Simulation summary

Q: What does DFT (PBEsol) give for beta-Ge3N4 in P63/m (+1.5% biaxial strain in the (0001) plane, other dimensions held)?
A: The electron effective mass m* is 0.22 m0.

Q: What does DFT (PBE) give for tetragonal perovskite Ti2LaLiO6 (remark: doubtful)?
A: The electron effective mass m* is 0.64 m0.

Task: estimate the DFT-LDA result for Cu2MgSiSe4 in Pmn21 (-4.5% strain along the [100] axis, no transverse cell relaxation).
Answer: electron effective mass m* 0.12 m0

Task: estimate the AM05 result for matlockite (PbFCl) in P4/nmm.
Answer: electron effective mass m* 0.43 m0